DFT results

BiSc2AlTe5 (space group P21/m)
functional: r²SCAN+rVV10
magnetic moment: 0.0 μB/atom

K3Ca2Ni4Fe2O16 (space group #164)
functional: r²SCAN
volume: 13 Å³ per atom

permanganate of potash (space group #62)
functional: r²SCAN
E_form: -1.6 eV/atom
measured: formation enthalpy = -837.2 kJ/mol (298.15 K)

Rb6As2TeSe3S4 (space group #2), (1-11) facet
functional: r²SCAN
surface energy: 0.2 J/m^2